c-BN, B<sub>i</sub> center, charge 0, spin 1/2, about C2v symmetry, nucleus: B with 4 N at 1.43 to 1.60 Å, 1.43 Å from the atom with the most spin, mean of 2 alike
functional: r2SCAN on HSE06 geometries
remark: in a test radical the isotropic part was over 25% off the all-electron value
isotropic component of the boron-11 hyperfine interaction: -15.4 MHz
A<sub>dip</sub>(¹¹B) (A∥ = A<sub>iso</sub> + 2A_dip): 2.28 MHz